{"formula": "adsorbate-free Ti(0001) surface", "case": "ordered monolayer of the amine C8H19N (R-NH2 → RNH2*, R = octyl), coverage 3.85 molecules nm⁻², 2 per surface cell", "xc": "rev-vdW-DF2", "remark": "not checked against measurements; r2SCAN+rVV10's magnetism here may be an artefact", "substrate work function before coating [eV]": 4.58}
{"formula": "adsorbate-free Al(111) surface", "case": "ordered monolayer of the carboxylic acid C11H5F17O2 (R-COOH → RCOO* + ½ H2, R = 1H,1H,2H,2H-perfluorodecyl), coverage 3.63 molecules nm⁻², 1 per surface cell", "xc": "optB88-vdW on rev-vdW-DF2 geometries", "remark": "not checked against measurements; noisy by about 0.05 eV", "substrate work function before coating [eV]": 4.23}